Simulation summary

According to r2SCAN meta-GGA, trigonal PdAuBi₂ intermetallic in P-3m1 has an EPC constant λ of 0.55, a percentage of the electron-phonon coupling constant λ from the three lowest branches of 45 %, a superconducting Tc of 0.80 K, a superconducting critical temperature Tc (anisotropic calculation) of 0.82 K, a McMillan superconducting critical temperature of 0.91 K and a Tc (Allen-Dynes) of 0.93 K. According to r2SCAN + SOC, p-type conduction in monoclinic Ag₂HgGeTeS₃ in Cm (remark: The undoped crystal's own electrons and holes change the coefficient by 10 μV/K or more up to 10¹⁸ per cm³ at 300 K, up to 10¹⁹ at 600 K and up to 10²⁰ at 900 K, and the second set's often at heavier doping and lower temperature too. Those values, of which some even have their sign reversed, hang on the gap, and on giving electrons and holes the same relaxation time. r2SCAN usually makes a gap too narrow. HSE06 gives these bands a gap of 0.80 eV) has a peak thermoelectric power factor per relaxation time at 300 K of 15 ×10¹⁰ W/(m K² s), a peak thermoelectric power factor per relaxation time at 600 K of 31 ×10¹⁰ W/(m K² s) and a peak thermoelectric power factor per relaxation time at 900 K of 42 ×10¹⁰ W/(m K² s).